Relaxed structures from a DFT study of these cases:
- a regular As-As bond with added N near the interface of Al2O3 on As-terminated In0.5Ga0.5As(001)
- a regular As-As bond near the interface of Al2O3 on As-terminated In0.5Ga0.5As(001)

They can include metastable forms and reference structures, such as a clean host or a free molecule. Learned potentials proposed many of the starting structures, and made any amorphous part.

A periodic cell (Al58As56Ga24H4In24NO81, net moment 1 μB), relaxed in r2SCAN:
248
Lattice="11.849 0 0 0 11.7451 0 -0.5169 -0.4714 31.2563" pbc="T T T"
As 0.946 0.723 0.233
As 7.961 2.08 0.232
As 4.144 4.694 0.191
As 8.131 7.728 0.261
As 10.653 4.802 0.389
H 5.251 5.718 0.395
As 0.672 6.474 0.484
As 3.494 9.342 0.638
As 9.621 9.686 0.638
In 11.816 2.738 1.57
In 5.814 8.703 1.561
Ga 2.669 11.45 1.609
Ga 8.541 -0.009 1.738
In 5.736 2.919 1.673
Ga 2.633 5.691 1.894
Ga 9.022 5.909 1.854
In 11.711 8.582 1.88
As 4.132 1.277 3.009
As 10.103 1.359 3.111
As 7.405 4.386 3.107
As 4.204 7.16 3.176
As 7.283 10.149 3.21
As 1.44 4.089 3.298
As 1.415 10.101 3.3
As 10.159 7.252 3.507
Ga 8.708 2.799 4.576
In 5.681 11.634 4.641
Ga 2.874 2.69 4.67
In 5.735 5.683 4.686
Ga 2.83 8.606 4.671
In 11.608 11.584 4.664
In 11.742 5.614 4.778
Ga 8.68 8.715 4.764
As 1.455 1.249 6.118
As 7.352 1.322 6.081
As 4.155 10.111 6.139
As 4.203 4.157 6.16
As 10.052 4.187 6.156
As 1.486 7.145 6.167
As 7.323 7.177 6.151
As 10.073 10.134 6.201
In 11.71 2.729 7.585
Ga 2.83 5.653 7.594
Ga 8.706 5.704 7.603
In 5.751 8.646 7.624
In 11.701 8.613 7.622
Ga 2.788 11.54 7.624
Ga 8.702 11.608 7.594
In 5.794 2.724 7.652
As 4.176 1.246 9.103
As 10.105 1.273 9.053
As 1.449 4.21 9.055
As 7.364 4.239 9.1
As 4.179 7.118 9.055
As 10.083 7.147 9.088
As 1.448 10.074 9.109
As 7.373 10.112 9.063
Ga 2.808 2.75 10.53
Ga 8.766 2.752 10.5
In -0.171 5.643 10.538
Ga 2.828 8.557 10.53
Ga 8.725 8.649 10.549
In 5.733 5.677 10.582
In 5.781 11.516 10.578
In -0.168 11.556 10.555
As 1.428 1.317 11.992
As 7.419 1.291 11.964
As 10.125 4.137 12.022
As 1.452 7.089 11.988
As 7.336 7.17 12.009
As 4.228 9.971 12.005
As 10.104 10.095 12.043
As 4.156 4.18 12.063
Ga 2.837 11.519 13.303
Ga 8.699 5.636 13.365
In -0.105 8.589 13.444
Ga 8.778 -0.098 13.489
In 5.822 2.69 13.47
Ga 2.735 5.619 13.524
In -0.128 2.728 13.597
In 5.795 8.563 13.633
As 4.186 1.16 14.798
As 10.092 7.043 14.782
As 1.457 10.186 14.796
As 7.382 4.224 14.928
As 7.445 10.195 14.949
As 4.059 7.064 15.034
As 10.157 1.275 15.129
As 1.424 4.179 15.157
Ga 9.013 8.726 16.21
Ga 2.814 8.825 16.336
Ga 2.781 2.412 16.397
In 5.531 5.364 16.444
In 5.646 11.474 16.441
Ga 8.745 2.859 16.468
In 11.529 5.697 16.503
In -0.063 11.458 16.574
As 7.026 7.425 17.089
As 0.748 7.905 17.511
H 8.444 0.288 17.775
As 2.109 0.524 17.803
As 7.339 1.326 17.78
As 4.515 3.371 17.832
As 10.692 9.444 17.906
As 4.493 9.687 18.004
N 5.673 8.196 18.092
As 9.897 4.491 18.219
H 1.082 7.656 18.967
Al 2.942 4.009 19.438
O 1.33 4.704 19.734
O 9.588 -0.269 19.764
Al -0.24 3.757 19.836
Al 6.289 8.028 19.782
Al 8.614 5.914 19.946
O -0.033 1.969 19.962
O 6.825 6.275 19.96
Al 1.56 1.092 20.083
Al 7.453 1.744 20.209
O 6.872 9.629 20.214
O 4.534 0.451 20.296
O 9.268 7.476 20.261
Al 10.377 1.041 20.506
O 9.12 2.329 20.529
O 3.755 5.219 20.541
Al 8.319 10.625 20.544
O 2.698 2.552 20.636
Al 4.487 2.073 20.695
O 6.117 2.847 20.695
Al 5.596 10.909 20.673
O 7.136 0.167 20.987
Al 2.033 5.879 21.029
Al 5.362 5.889 20.958
O 5.128 7.642 21.116
O 1.196 -0.074 21.311
O 2.499 7.546 21.399
O 8.641 4.999 21.533
O 11.086 3.906 21.56
Al 9.948 8.233 21.641
O 0.293 6.421 21.657
O -0.255 8.971 21.881
O 9.145 9.843 21.893
Al 9.293 3.388 21.979
O 4.672 10.147 22.045
Al 3.877 8.496 22.088
O 10.51 0.729 22.282
Al 6.155 3.387 22.447
O 6.176 5.201 22.404
Al 1.031 7.863 22.43
Al 0.717 10.442 22.39
O 4.389 2.725 22.457
O 1.933 4.794 22.484
O 7.772 2.604 22.643
Al 0.129 4.989 22.636
Al 2.682 3.234 22.72
Al 7.899 5.949 22.886
O 9.265 7.189 22.975
O 2.048 9.408 22.991
Al 9.76 10.839 23.217
Al 11.384 1.864 23.335
O 1.208 2.461 23.3
O 10.081 3.04 23.648
Al 4.788 11.048 23.605
O 5.883 0.806 23.744
O 4.033 7.759 23.75
O 11.45 10.744 23.833
O 8.485 0.039 23.991
Al 7.485 1.497 23.988
O 3.525 0.571 24.133
O 1.168 7.402 24.15
O 7.062 7.099 24.216
O 6.074 3.222 24.294
O 11.421 5.2 24.329
Al 4.627 2.003 24.428
O 8.289 4.896 24.353
O 6.131 10.065 24.375
O 9.068 9.461 24.541
O 3.199 3.338 24.6
Al 8.799 7.738 24.61
Al 2.573 8.607 24.62
Al 5.364 7.231 24.771
Al 9.924 4.326 24.887
O 3.763 10.017 24.872
O -0.053 1.431 25.018
Al 7.725 10.475 24.958
Al 6.654 4.684 25.09
Al 1.51 2.424 25.204
O 5.087 5.53 25.271
Al 0.779 6.125 25.339
Al -0.128 -0.26 25.411
Al 3.021 -0.251 25.689
O 7.893 1.694 25.783
Al 3.575 4.654 25.797
O 2.447 5.938 25.934
O 1.362 10.761 25.944
O 9.563 6.992 25.954
Al 5.325 9.891 25.999
O 0.97 3.715 26.239
O 2.441 1.341 26.291
O 4.932 2.016 26.255
O 5.326 8.131 26.31
O 9.844 3.483 26.434
O 2.248 8.47 26.37
O 10.31 0.055 26.482
Al 9.525 1.69 26.583
O 7.119 10.284 26.597
Al 6.554 2.364 26.744
O 6.819 4.128 26.732
O 0.279 6.736 26.935
O 4.424 11.159 26.887
Al 10.56 7.583 27.253
O 11.145 9.275 27.278
O 3.497 3.887 27.442
Al 1.137 9.583 27.372
Al 3.499 2.068 27.536
Al 2.135 6.999 27.498
Al 1.104 3.681 27.975
Al 5.205 7.644 28.038
Al 10.624 10.85 27.996
O 3.835 6.55 28.247
Al 9.689 3.728 28.291
Al 6.756 4.875 28.329
Al 7.695 10.036 28.26
O 6.897 2.043 28.41
O 9.379 1.95 28.355
O 6.59 6.609 28.415
O 8.416 8.481 28.363
O 0.466 11.16 28.376
O 1.852 2.159 28.628
O 11.35 4.13 28.668
O 1.685 5.322 28.696
O 1.759 8.463 28.694
O 9.05 11.133 28.728
Al 4.752 11.245 28.651
O 8.461 4.931 28.752
O 10.33 6.78 28.845
O 4.704 9.182 28.777
O 4.452 1.365 28.901
Al 3.623 4.912 28.971
O 6.547 11.191 29.012
Al 8.436 6.876 29.098
Al 7.998 0.827 29.196
O 5.427 4.122 29.198
O 2.976 11.056 29.188
Al -0.087 5.76 29.327
Al 1.557 0.484 29.357
Al 3.066 9.291 29.593
Al 5.674 2.381 29.693
H 9.531 9.41 30.464

A periodic cell (Al58As56Ga24H4In24NO81, net moment 1 μB), relaxed in r2SCAN:
248
Lattice="11.849 0 0 0 11.7451 0 -0.5169 -0.4714 31.2563" pbc="T T T"
As 0.95 0.724 0.238
As 7.956 2.079 0.236
As 4.138 4.691 0.189
As 8.137 7.729 0.264
As 10.656 4.801 0.392
H 5.246 5.714 0.392
As 0.673 6.474 0.486
As 3.497 9.338 0.626
As 9.627 9.687 0.639
In 11.82 2.737 1.575
In 5.817 8.703 1.557
Ga 2.675 11.444 1.607
Ga 8.544 -0.01 1.741
In 5.741 2.918 1.678
Ga 2.636 5.688 1.898
Ga 9.027 5.908 1.858
In 11.716 8.582 1.883
As 4.141 1.27 3.013
As 10.11 1.355 3.117
As 7.413 4.383 3.113
As 4.213 7.159 3.177
As 7.29 10.143 3.214
As 1.447 4.085 3.304
As 1.427 10.097 3.305
As 10.169 7.248 3.511
Ga 8.719 2.795 4.583
In 5.694 11.63 4.646
Ga 2.885 2.684 4.674
In 5.746 5.683 4.691
Ga 2.844 8.602 4.678
In 11.62 11.58 4.67
In 11.753 5.612 4.786
Ga 8.691 8.709 4.769
As 1.472 1.24 6.126
As 7.369 1.314 6.092
As 4.175 10.103 6.148
As 4.219 4.149 6.166
As 10.068 4.179 6.165
As 1.504 7.136 6.177
As 7.341 7.168 6.16
As 10.09 10.126 6.208
In -0.12 2.722 7.594
Ga 2.85 5.642 7.604
Ga 8.725 5.694 7.614
In 5.775 8.64 7.635
In 11.721 8.606 7.632
Ga 2.808 11.531 7.633
Ga 8.721 11.599 7.605
In 5.811 2.717 7.661
As 4.199 1.234 9.116
As 10.129 1.261 9.063
As 1.474 4.196 9.069
As 7.386 4.226 9.114
As 4.207 7.104 9.064
As 10.107 7.136 9.101
As 1.474 10.062 9.12
As 7.399 10.101 9.08
Ga 2.833 2.735 10.548
Ga 8.788 2.735 10.513
Ga 2.86 8.544 10.538
In -0.145 5.632 10.551
In 5.76 5.665 10.598
Ga 8.758 8.641 10.566
In -0.139 11.546 10.566
In 5.803 11.503 10.593
As 1.458 1.295 12.015
As 7.449 1.269 11.982
As 10.153 4.119 12.031
As 1.489 7.075 11.995
As 7.365 7.163 12.022
As 4.255 9.953 12.025
As 4.185 4.163 12.082
As 10.147 10.082 12.065
Ga 2.866 11.495 13.334
Ga 8.736 5.629 13.367
Ga 8.809 -0.122 13.51
In 5.85 2.667 13.486
Ga 2.767 5.608 13.54
In -0.038 8.589 13.462
In -0.103 2.708 13.609
In 5.832 8.553 13.657
As 4.225 1.128 14.823
As 10.154 7.029 14.773
As 7.407 4.225 14.924
As 1.521 10.155 14.862
As 7.494 10.168 14.986
As 4.093 7.05 15.058
As 10.189 1.255 15.154
As 1.456 4.155 15.164
Ga 9.069 8.673 16.228
Ga 2.802 2.383 16.405
Ga 2.913 8.811 16.425
Ga 8.762 2.861 16.453
In 5.555 5.341 16.463
In -0.26 5.702 16.501
In 5.684 11.441 16.477
In -0.033 11.437 16.615
As 7.083 7.384 17.079
As 0.809 7.891 17.554
H 8.46 0.331 17.809
As 2.135 0.507 17.831
As 7.349 1.362 17.778
As 4.515 3.356 17.839
As 10.725 9.4 17.95
As 4.668 9.61 18.105
As 9.932 4.536 18.231
N 5.927 8.214 18.232
H 1.108 7.601 19.01
Al 2.94 4.015 19.435
O 1.341 4.724 19.73
O 9.589 -0.23 19.765
O 6.779 6.037 19.804
Al -0.225 3.789 19.852
Al 8.542 5.828 19.926
Al 6.71 7.965 19.898
O -0.032 2.002 19.951
Al 1.549 1.104 20.091
Al 7.439 1.813 20.199
O 4.468 0.451 20.329
O 6.894 9.696 20.26
O 8.703 7.583 20.362
Al 10.379 1.081 20.504
O 9.117 2.375 20.519
O 3.757 5.24 20.52
Al 8.282 10.74 20.555
Al 5.554 10.898 20.619
Al 4.471 2.077 20.709
O 2.686 2.572 20.652
O 6.085 2.888 20.687
Al 5.398 5.839 20.883
O 7.081 0.25 20.958
Al 2.065 5.911 21.024
O 5.359 7.592 21.15
O 1.108 -0.063 21.294
O 2.563 7.582 21.408
O 8.673 5.028 21.547
O 11.098 3.926 21.576
O 0.327 6.445 21.598
Al 9.787 8.307 21.631
O -0.354 8.953 21.841
O 9.087 9.928 21.902
Al 9.295 3.4 21.992
Al 4.045 8.412 22.034
O 4.662 10.121 22.022
O 10.476 0.779 22.285
Al 6.143 3.4 22.446
O 6.19 5.201 22.388
Al 1.019 7.904 22.398
Al 0.614 10.455 22.372
O 4.383 2.74 22.466
O 1.945 4.822 22.478
O 7.76 2.618 22.63
Al 0.145 5.038 22.622
Al 2.674 3.252 22.713
Al 7.878 5.965 22.889
O 9.243 7.219 22.965
O 1.9 9.446 23.031
Al 9.71 10.892 23.236
Al 11.373 1.9 23.334
O 1.199 2.485 23.296
Al 4.757 11.048 23.577
O 5.858 0.811 23.74
O 10.061 3.058 23.658
O 4.041 7.776 23.729
O 11.386 10.772 23.831
O 8.44 0.074 24.01
Al 7.445 1.536 23.997
O 3.5 0.582 24.113
O 1.18 7.354 24.099
O 7.052 7.115 24.218
O 6.08 3.217 24.297
O 11.41 5.216 24.311
Al 4.607 2.007 24.423
O 8.279 4.915 24.354
O 6.096 10.07 24.364
O 9.025 9.486 24.537
O 3.191 3.352 24.597
Al 8.779 7.762 24.611
Al 2.539 8.621 24.57
Al 5.353 7.239 24.769
O 3.729 10.028 24.848
Al 9.918 4.35 24.887
O -0.065 1.455 25.012
Al 7.68 10.496 24.956
Al 6.649 4.688 25.092
Al 1.499 2.446 25.195
O 5.083 5.533 25.258
Al 0.786 6.116 25.323
Al -0.154 -0.235 25.402
Al 2.991 -0.239 25.667
O 7.871 1.719 25.794
Al 3.573 4.663 25.795
O 2.453 5.952 25.932
O 9.55 7.007 25.945
O 1.331 10.79 25.941
Al 5.284 9.899 25.984
O 0.959 3.744 26.225
O 2.427 1.359 26.277
O 4.916 2.027 26.251
O 5.299 8.139 26.304
O 2.208 8.484 26.327
O 9.831 3.504 26.434
O 10.291 0.078 26.478
Al 9.504 1.711 26.583
O 7.079 10.296 26.593
O 6.801 4.144 26.737
Al 6.533 2.38 26.756
O 0.274 6.74 26.912
O 4.388 11.168 26.873
Al 10.563 7.586 27.236
O 11.125 9.285 27.264
Al 1.117 9.598 27.348
O 3.484 3.898 27.439
Al 3.48 2.078 27.529
Al 2.127 7.022 27.473
Al 1.09 3.696 27.966
Al 5.192 7.658 28.035
Al 10.602 10.859 27.986
O 3.82 6.567 28.242
Al 9.675 3.745 28.291
Al 6.742 4.889 28.334
Al 7.667 10.053 28.254
O 9.359 1.969 28.355
O 6.878 2.066 28.422
O 6.576 6.624 28.415
O 8.388 8.501 28.37
O 0.442 11.168 28.375
O 1.829 2.168 28.615
Al 4.731 11.26 28.638
O 11.337 4.144 28.664
O 1.672 5.331 28.692
O 1.754 8.481 28.666
O 9.027 11.148 28.717
O 8.448 4.949 28.754
O 10.325 6.795 28.833
O 4.691 9.199 28.766
O 4.433 1.379 28.895
Al 3.604 4.928 28.965
O 6.525 11.213 29.005
Al 8.426 6.894 29.093
Al 7.98 0.842 29.194
O 5.408 4.139 29.198
O 2.959 11.069 29.184
Al 1.538 0.492 29.349
Al -0.095 5.77 29.328
Al 3.052 9.305 29.58
Al 5.647 2.398 29.698
H 9.536 9.413 30.465

A periodic cell (Al58As56Ga24H4In24NO81, charge +1), relaxed in r2SCAN:
248
Lattice="11.849 0 0 0 11.7451 0 -0.5169 -0.4714 31.2563" pbc="T T T"
As 0.922 0.733 0.235
As 7.928 2.061 0.237
As 4.132 4.718 0.217
As 8.114 7.743 0.269
As 10.66 4.856 0.42
H 5.243 5.744 0.388
As 0.682 6.521 0.509
As 3.469 9.356 0.636
As 9.6 9.704 0.649
In 11.811 2.765 1.571
In 5.794 8.731 1.565
Ga 2.654 11.474 1.608
In 5.727 2.954 1.699
Ga 8.522 0.009 1.762
Ga 2.632 5.73 1.923
Ga 9.014 5.953 1.879
In 11.698 8.628 1.897
As 4.112 1.314 3.025
As 10.09 1.397 3.124
As 7.399 4.428 3.131
As 4.197 7.208 3.205
As 7.255 10.178 3.231
As 1.426 4.124 3.314
As 1.405 10.147 3.32
As 10.151 7.3 3.533
Ga 8.704 2.844 4.596
In 5.667 -0.06 4.658
Ga 2.863 2.736 4.691
In 5.735 5.738 4.713
Ga 2.82 8.659 4.694
In 11.6 11.635 4.685
In 11.735 5.656 4.795
Ga 8.666 8.763 4.785
As 7.336 1.379 6.106
As 1.438 1.308 6.151
As 4.188 4.217 6.184
As 10.041 4.24 6.186
As 1.474 7.198 6.189
As 7.32 7.232 6.194
As 4.136 10.177 6.169
As 10.046 10.2 6.225
Ga 8.685 -0.064 7.629
In 11.698 2.79 7.62
Ga 2.823 5.719 7.618
Ga 8.701 5.751 7.645
In 5.752 8.734 7.642
In 11.669 8.662 7.621
In 5.791 2.801 7.672
Ga 2.773 11.609 7.658
As 4.169 1.338 9.134
As 10.072 1.361 9.106
As 1.429 4.29 9.089
As 4.197 7.187 9.067
As 10.073 7.208 9.132
As 1.392 10.138 9.113
As 7.349 10.205 9.119
As 7.362 4.287 9.161
Ga 2.811 2.854 10.549
Ga 2.8 8.628 10.478
In 5.793 -0.083 10.636
In 11.635 -0.127 10.577
Ga 8.755 2.821 10.608
In 11.645 5.689 10.595
In 5.765 5.779 10.618
Ga 8.697 8.712 10.572
As 4.142 10.098 11.931
As 1.382 1.424 11.97
As 1.489 7.136 11.971
As 7.42 1.383 12.139
As 4.184 4.284 12.092
As 7.366 7.254 12.093
As 10.043 10.165 12.088
As 10.069 4.253 12.157
Ga 2.805 -0.084 13.254
In -0.081 8.658 13.338
In 5.704 8.711 13.505
In -0.167 2.763 13.621
In 5.903 2.959 13.595
Ga 2.78 5.715 13.555
Ga 8.693 5.78 13.59
Ga 8.759 -0.098 13.654
As 4.233 1.283 14.697
As 1.404 10.277 14.692
As 10.333 7.131 14.881
As 4.108 7.214 15.02
As 7.217 10.209 15.044
As 1.468 4.176 15.133
As 7.313 4.519 15.227
As 10.157 1.319 15.253
Ga 2.841 8.986 16.149
Ga 2.96 2.552 16.296
In 5.548 -0.119 16.443
As 7.397 7.997 16.437
Ga 8.708 2.958 16.54
In -0.128 5.685 16.57
In -0.028 11.407 16.564
Ga 9.672 8.547 16.774
In 5.458 5.881 16.872
As 1.13 7.815 17.54
H 8.38 0.322 17.762
As 2.143 0.599 17.783
As 7.301 1.386 17.806
As 4.591 3.547 17.794
N 6.322 7.69 17.862
As 3.752 10.431 17.932
As 9.994 4.521 18.245
As 11.275 9.4 18.322
H 1.795 7.549 18.877
Al 2.986 3.945 19.441
O 1.376 4.639 19.736
Al 6.752 7.842 19.655
O 9.622 11.431 19.676
O 6.819 5.874 19.767
O -0.001 1.913 19.883
Al -0.186 3.713 19.854
Al 8.576 5.731 19.942
O 6.853 9.635 19.971
Al 1.583 1.032 20.111
Al 7.435 1.739 20.243
O 8.723 7.507 20.283
O 4.514 0.363 20.376
Al 8.298 10.622 20.411
Al 10.389 1.002 20.452
O 9.129 2.295 20.498
O 2.722 2.462 20.557
O 3.781 5.158 20.553
O 6.054 2.788 20.716
Al 5.629 10.835 20.653
Al 4.456 1.977 20.797
Al 5.435 5.761 20.847
O 7.141 0.127 20.951
Al 2.087 5.836 21.025
O 5.369 7.535 20.96
O 1.133 -0.147 21.279
O 2.584 7.514 21.393
O 11.131 3.824 21.574
O 8.707 4.948 21.56
O 0.339 6.375 21.572
Al 9.785 8.227 21.588
O 11.486 8.88 21.837
O 9.056 9.846 21.811
Al 9.314 3.311 21.985
Al 4.104 8.309 21.977
O 4.734 10.017 22.006
O 10.497 0.714 22.231
O 6.203 5.148 22.372
Al 1.03 7.84 22.375
Al 0.607 10.384 22.366
O 4.349 2.697 22.495
Al 6.138 3.346 22.457
O 1.947 4.771 22.495
O 7.758 2.544 22.598
Al 0.143 4.98 22.613
Al 2.685 3.249 22.861
Al 7.887 5.888 22.89
O 9.236 7.154 22.927
O 1.893 9.383 23.019
Al 9.681 10.803 23.175
Al 11.38 1.821 23.321
O 1.212 2.418 23.324
Al 4.765 10.972 23.572
O 5.86 0.757 23.699
O 10.062 2.976 23.65
O 4.083 7.702 23.682
O 11.357 10.708 23.798
O 8.449 0.015 23.977
Al 7.45 1.473 23.984
O 3.513 0.508 24.115
O 1.201 7.277 24.069
O 7.062 7.05 24.201
O 6.089 3.154 24.292
O 11.408 5.15 24.299
Al 4.617 1.928 24.443
O 8.282 4.841 24.354
O 6.11 10.025 24.365
Al 2.551 8.55 24.545
O 9.019 9.428 24.469
O 3.2 3.296 24.647
Al 8.783 7.705 24.581
Al 5.368 7.173 24.764
O 3.738 9.95 24.829
Al 9.923 4.271 24.882
O -0.082 1.365 25.002
Al 7.698 10.448 24.952
Al 6.66 4.618 25.11
Al 1.465 2.353 25.238
O 5.094 5.47 25.263
Al 0.781 6.069 25.308
Al -0.183 -0.329 25.385
Al 2.989 -0.32 25.664
O 7.865 1.644 25.784
Al 3.587 4.612 25.832
O 2.439 5.876 25.928
O 9.551 6.965 25.92
O 1.319 10.718 25.915
Al 5.3 9.833 25.982
O 0.929 3.655 26.249
O 2.43 1.278 26.283
O 4.921 1.955 26.255
O 5.306 8.074 26.297
O 2.209 8.414 26.305
O 9.824 3.433 26.429
O 10.271 -0.001 26.47
Al 9.498 1.638 26.584
O 7.1 10.231 26.586
Al 6.536 2.305 26.765
O 6.8 4.071 26.75
O 0.266 6.691 26.887
O 4.391 11.093 26.864
Al 10.553 7.526 27.23
O 11.12 9.226 27.25
Al 1.112 9.532 27.331
Al 3.471 2.014 27.541
O 3.485 3.834 27.457
Al 2.11 6.957 27.468
Al 1.069 3.636 27.987
Al 5.182 7.593 28.034
Al 10.598 10.795 27.987
O 3.809 6.498 28.228
Al 9.663 3.681 28.287
Al 7.672 9.988 28.255
O 9.354 1.904 28.353
O 6.877 1.993 28.426
Al 6.733 4.824 28.351
O 6.566 6.56 28.423
O 8.394 8.434 28.355
O 0.438 11.108 28.365
O 1.827 2.11 28.616
O 1.749 8.422 28.65
Al 4.726 11.192 28.636
O 11.318 4.076 28.689
O 1.65 5.272 28.701
O 9.027 11.086 28.725
O 8.441 4.885 28.762
O 10.319 6.73 28.825
O 4.677 9.133 28.765
O 4.432 1.312 28.895
Al 3.59 4.872 28.983
O 6.523 11.142 29.002
Al 8.422 6.837 29.101
Al 7.977 0.776 29.207
O 5.4 4.07 29.212
O 2.948 11.013 29.166
Al 1.526 0.434 29.346
Al -0.123 5.702 29.371
Al 3.035 9.252 29.576
Al 5.648 2.328 29.702
H 9.509 9.435 30.477

A periodic cell (Al58As56Ga24H4In24NO81, charge +1), relaxed in r2SCAN:
248
Lattice="11.849 0 0 0 11.7451 0 -0.5169 -0.4714 31.2563" pbc="T T T"
As 0.907 0.718 0.215
As 4.128 4.697 0.215
As 7.955 2.068 0.266
As 8.101 7.731 0.251
As 10.62 4.807 0.403
H 5.237 5.713 0.437
As 0.643 6.475 0.513
As 3.445 9.331 0.637
As 9.583 9.686 0.644
In 11.778 2.73 1.563
In 5.768 8.704 1.557
Ga 2.619 11.444 1.602
In 5.699 2.911 1.692
Ga 8.508 -0.015 1.754
Ga 2.598 5.69 1.908
Ga 8.977 5.918 1.852
In 11.661 8.585 1.893
As 4.074 1.277 3.009
As 10.064 1.365 3.116
As 7.358 4.397 3.11
As 4.155 7.171 3.181
As 7.229 10.153 3.208
As 1.39 4.087 3.296
As 1.363 10.111 3.301
As 10.099 7.261 3.515
Ga 8.659 2.81 4.567
In 5.623 11.636 4.633
Ga 2.817 2.694 4.671
In 5.679 5.692 4.685
Ga 2.771 8.614 4.666
In 11.556 11.591 4.668
In 11.684 5.614 4.765
Ga 8.613 8.726 4.764
As 1.39 1.265 6.123
As 7.288 1.339 6.066
As 4.087 10.126 6.13
As 4.132 4.177 6.156
As 9.986 4.205 6.152
As 1.415 7.158 6.155
As 7.242 7.204 6.158
As 9.998 10.156 6.198
Ga 8.627 -0.11 7.585
In 5.73 2.744 7.628
In 11.634 2.745 7.579
Ga 2.749 5.67 7.581
Ga 8.628 5.724 7.582
In 11.619 8.624 7.596
In 5.659 8.669 7.631
Ga 2.728 11.556 7.611
As 1.362 4.24 9.049
As 4.103 1.285 9.085
As 10.019 1.305 9.056
As 7.289 4.261 9.084
As 4.08 7.133 9.06
As 9.986 7.177 9.066
As 1.37 10.087 9.075
As 7.264 10.168 9.057
Ga 2.737 2.784 10.501
Ga 8.683 2.794 10.499
In 11.562 5.663 10.509
Ga 2.704 8.57 10.515
Ga 8.607 8.682 10.5
In 11.625 11.577 10.509
In 5.712 -0.14 10.59
In 5.649 5.686 10.558
As 4.112 10.028 11.94
As 1.345 1.364 11.956
As 7.326 1.403 12.019
As 10.019 4.183 12.04
As 1.294 7.112 11.986
As 7.238 7.194 11.977
As 9.999 10.14 11.956
As 4.078 4.195 12.063
Ga 2.723 -0.197 13.249
Ga 8.76 -0.026 13.42
Ga 8.566 5.667 13.377
In 11.488 8.561 13.404
Ga 2.625 5.633 13.464
In 5.668 8.624 13.527
In -0.199 2.766 13.565
In 5.749 2.816 13.582
As 1.213 10.227 14.632
As 4.172 1.083 14.78
As 7.444 10.19 14.767
As 9.868 7.067 14.868
As 3.882 7.175 14.898
As 10.084 1.355 15.137
As 1.382 4.15 15.148
As 7.227 4.459 15.088
Ga 2.499 8.827 16.118
Ga 8.69 8.739 16.301
In 5.848 11.497 16.322
Ga 2.908 2.427 16.357
In 11.441 5.661 16.427
Ga 8.652 2.963 16.473
In -0.193 11.395 16.518
In 5.399 5.877 16.57
As 0.538 7.894 17.419
As 6.393 8.265 17.592
As 4.581 3.575 17.699
N 5.395 9.936 17.738
As 2.134 0.371 17.784
H 8.492 0.388 17.781
As 7.347 1.385 17.806
As 10.517 9.424 17.905
As 3.534 9.845 18.105
As 9.971 4.478 18.273
H 1.006 7.687 18.846
Al 3.043 3.974 19.404
O 9.684 -0.218 19.745
O 1.437 4.678 19.739
O 6.89 5.98 19.768
O 0.073 1.957 19.887
Al -0.126 3.753 19.857
Al 6.926 7.913 19.943
Al 8.645 5.75 19.966
Al 1.638 1.026 20.074
Al 7.507 1.788 20.241
O 4.627 0.363 20.288
O 6.991 9.666 20.267
O 2.805 2.448 20.437
O 8.792 7.522 20.4
Al 10.468 1.082 20.502
O 9.188 2.359 20.529
O 3.85 5.187 20.522
Al 8.412 10.703 20.531
O 6.106 2.816 20.709
Al 5.743 10.889 20.73
Al 4.513 1.972 20.758
Al 5.493 5.798 20.848
O 7.23 0.213 21.016
Al 2.162 5.858 21.023
O 5.464 7.562 21.093
O 1.197 -0.095 21.309
O 2.665 7.531 21.404
O 11.199 3.856 21.591
O 8.767 4.991 21.591
O 0.413 6.403 21.59
Al 9.892 8.261 21.66
O -0.256 8.911 21.836
O 9.197 9.893 21.886
Al 9.368 3.356 22.021
Al 4.151 8.364 22.026
O 4.776 10.08 22.045
O 10.565 0.783 22.282
O 6.263 5.168 22.367
Al 1.121 7.866 22.383
Al 0.697 10.417 22.382
O 4.381 2.704 22.469
Al 6.178 3.369 22.455
O 2.027 4.803 22.501
O 7.81 2.595 22.631
Al 0.216 5.009 22.631
Al 2.763 3.3 22.923
Al 7.946 5.93 22.92
O 9.326 7.183 22.986
O 1.994 9.412 23.023
Al 9.776 10.863 23.238
Al 11.447 1.892 23.355
O 1.281 2.479 23.365
Al 4.819 11.007 23.612
O 5.917 0.789 23.721
O 10.122 3.039 23.684
O 4.134 7.744 23.725
O 11.451 10.738 23.825
O 8.511 0.052 24.008
Al 7.509 1.507 24
O 1.263 7.325 24.087
O 3.57 0.546 24.152
O 7.122 7.106 24.205
O 6.114 3.191 24.295
O -0.37 5.19 24.319
O 8.325 4.881 24.386
O 6.172 10.061 24.394
Al 4.68 1.956 24.477
O 9.092 9.466 24.533
Al 8.844 7.742 24.62
Al 2.617 8.588 24.573
O 3.283 3.336 24.68
Al 5.434 7.217 24.788
Al 9.979 4.335 24.918
O 3.801 9.99 24.865
O -0.019 1.406 25.027
Al 7.76 10.483 24.983
Al 6.705 4.634 25.129
Al 1.524 2.387 25.274
O 5.158 5.515 25.288
Al 0.839 6.121 25.325
Al -0.11 -0.286 25.413
Al 3.051 -0.285 25.7
O 7.92 1.686 25.801
Al 3.654 4.657 25.865
O 2.493 5.909 25.947
O 9.606 6.971 25.946
O 1.386 10.749 25.935
Al 5.362 9.873 26.014
O 2.488 1.312 26.316
O 4.981 1.975 26.285
O 0.991 3.686 26.282
O 5.368 8.114 26.323
O 2.267 8.444 26.327
O 10.332 0.041 26.486
O 9.88 3.476 26.457
Al 9.555 1.681 26.604
O 7.153 10.278 26.615
Al 6.594 2.325 26.797
O 6.839 4.089 26.77
O 0.318 6.728 26.908
O 4.448 11.125 26.9
Al 10.602 7.561 27.251
O 11.17 9.26 27.263
Al 1.164 9.56 27.346
O 3.55 3.868 27.482
Al 2.164 6.987 27.492
Al 3.529 2.048 27.573
Al 1.124 3.667 28.017
Al 10.654 10.831 28.003
Al 5.233 7.628 28.056
O 3.863 6.529 28.248
Al 9.717 3.713 28.322
Al 7.728 10.019 28.279
O 9.408 1.935 28.374
Al 6.78 4.853 28.364
O 6.616 6.589 28.421
O 8.447 8.461 28.357
O 0.499 11.139 28.367
O 6.933 2.022 28.459
O 1.884 2.143 28.647
O -0.475 4.111 28.711
O 1.704 5.314 28.713
O 1.793 8.451 28.666
O 9.083 11.116 28.743
Al 4.78 11.221 28.671
O 8.489 4.921 28.764
O 10.367 6.763 28.841
O 4.724 9.162 28.794
O 4.488 1.343 28.923
Al 3.648 4.904 29.007
O 6.577 11.166 29.033
Al 8.465 6.862 29.103
Al 8.032 0.804 29.236
O 5.457 4.106 29.244
O 3.001 11.045 29.202
Al 1.573 0.462 29.367
Al -0.066 5.744 29.366
Al 3.077 9.279 29.596
Al 5.699 2.362 29.732
H 9.508 9.42 30.477
